Simulation summary

r²SCAN+rVV10 gives the band of the symmetric Si-O stretch of O bonded to two Si (mixed with the motion of the slab's own bonds; rock of CH2 bonded to C and Si; one mode per cell) at the reacting site before the step O-H* + O-Si(nPr)Cl2* → (O)2Si(nPr)Cl* + HCl (earlier: Si(nPr)Cl3 binds at O-H and loses Cl as HCl) on amorphous SiO2 surface with 4.1 OH groups per nm² (cell area 1.5 nm²) (remark: one small patch, and a learned potential made the glass) an average length of the stretching bonds of 1.625 Å and a bond-projected interatomic force constant in Cartesian coordinates of 24.9 eV/Å².